[HSE06 hybrid DFT] tetragonal In3Ga2P4As (I-4m2): theoretical lowest direct bandgap = 1.426 eV
[r2SCAN+rVV10] monoclinic HfVPtS6 (Cm): V-site bond length averaged over the 6 nearest neighbours = 2.393 angstrom
[r2SCAN meta-GGA] tetragonal Ti2Ta2AgCu5 (P4mm): magnetic moment per atom = 0.1 μ_B/atom
[HSE06 hybrid DFT] MnCdNi2 (I4/mmm), on the lattice of MnCdAl2: density of electronic states g(E) within roughly 0.4 eV on either side of the Fermi level = 0.301 states/eV per atom, largest atomic spin magnetic moment = 4.474 μ_B